First-principles data

Zr2Si (space group I4/mcm) / PET-MAD-S 1.6 (machine-learned potential) / lowest optical phonon frequency at Γ (imaginary shown as negative) 142.8 cm⁻¹
rhombohedral La2TeS (space group R-3m, No. 166) / PBEsol / lowest optical phonon frequency at Γ (imaginary shown as negative) 108.7 cm⁻¹ / phonon-limited in-plane resistivity ρab at 300 K 27.49 μΩ·cm / ρph(300 K) along c 120.1 μΩ·cm / electron-phonon coupling constant λ 0.177 / electronic MFP λe (T = 300 K) 10.90 nm